DFT results

## Cl-covered Si(110), band of the symmetric Si-Cl stretch of Cl bonded to Si (one mode per cell) at the reacting site after the step SiCl2(g) + Cl* → SiCl3* (at a surface Si atom), 1.3 nm² cell
rev-vdW-DF2 results
remark: not checked against measurements; the product may have lower forms
per-cell infrared absorption intensity for light polarized normal to the surface: 37 km/mol

## a-SiO₂ (4.1 OH/nm²), band of the bend of SiH bonded to two Cl and O (the lower in wavenumber of 2 such; one mode per cell) at the reacting site before the step O-SiHCl2* + H2O → O-SiHCl(OH)* + HCl (earlier: SiHCl3 binds at O-H and loses Cl as HCl), A_cell = 1.5 nm²
rev-vdW-DF2 results
remark: not checked against measurements; one small patch, and a learned potential made the glass
per-cell infrared absorption intensity for light polarized normal to the surface: 32 km/mol